With rev-vdW-DF2, we obtain for an ordered monolayer of the phosphonic acid C18H39O3P (R-PO(OH)2 → RPO3H* + ½ H2, R = octadecyl) on pristine Pd(111) (areal density 4.36 nm⁻², 2-molecule supercell) (remark: this kind of calculation missed its lab check; r2SCAN+rVV10's magnetism here may be an artefact; without spin, though the layer may be magnetic) a ML thickness (top atom of uncoated substrate to top atom of film, leaving out H) of 20.2 angstrom.